Within DFT (LDA), Ca-site Bi (BiCa) in orthorhombic CaCu2O3 (Pmmn, #59) (site fraction 1/8) (remark: doubtful: it includes the strain energy of another functional's geometry) is found to have a substitution energy of 4.65 eV. The neutral Se vacancy (VSe) in rhombohedral In2Ga2S3Se (R3m, #160) (32-atom supercell, referenced to the pure elements) was studied in DFT (LDA) (remark: doubtful: it includes the strain energy of another functional's geometry), where its defect formation energy equals 3.08 eV. tetragonal MoPt2Cu (P4/mmm, #123) was studied in EAM (force field) (remark: without LO-TO splitting), where its top optical phonon equals 209 cm-1. The (100) surface of Sr2Fe2OSe2F2 (I4/mmm) (4.0 Å film) was studied in DFT (r2SCAN), where its ionization energy equals 4.42 eV. Hf substituting for Ta in MgTaRh2 (P4/mmm) (1 in 8) was studied in DFT (PBEsol), where its substitution energy equals -1.10 eV. Vanadium-site Ti (Ti_V) (site 1 of 2) in rhombohedral MgV2ZrO6 (R3, #146) (site fraction 1/8) was studied in r2SCAN+D3(BJ)-ATM, where its net spin moment of the cell equals 15 μB and its largest spin moment on one atom equals 1.905 μB. Within r2SCAN+D3(BJ)-ATM, a sheet of NbWSnS6 (Cm) (1 layer) is found to have an energy of formation of -0.70 eV/atom. Within DFT (r2SCAN), trigonal In3Ga3P2As4 (P3m1, #156) is found to have a calculated widest gap near the Fermi level of 0.447 eV and a calculated gap between filled and empty levels of 0.447 eV.